First-principles data

Q: What does PBEsol+DMFT at 600 K, paramagnetic give for Sr₂MnGe₂O₆N in P4̄2₁m (double counting: following, kelvin: 600)?
A: The PM-state E_gap (DMFT) is 2.1 eV, the maximum persistent local moment μ_loc (one Cartesian component, paramagnetic DMFT) is 3.9 μB and the maximum instantaneous local moment along a single axis (DMFT) is 3.93 μB.

Measurements on AgF2 (Pbca) find a formation enthalpy of -86 kcal/mol (298 K).
Q: What does DFT-r2SCAN give for AgF₂ in Pna2₁?
A: The ΔEf is -1.32 eV/atom.